- Cu_In near the a-Al2O3/bixbyite In2O3(001) interface, located in bixbyite-type In2O3 at a distance of 3.7 Å from interface 1: TASK (remark: one site in one model; the same calculation in HSE06 missed its lab check) transition level above valence band of bixbyite In2O3 (0/-1) 1.40 eV